DFT results

r2SCAN gives tetragonal B2 Fe2 Ho1 (I4/mmm) (remark: 4f moments left out) a site magnetic moment (max.) of 1.77 Bohr magnetons, a volume magnetization μ0M of 0.63 T, an absolute DOS spin polarization at EF of 24 % and a ferromagnetic stabilization energy relative to the lowest competing magnetic order of 5 meV per magnetic atom.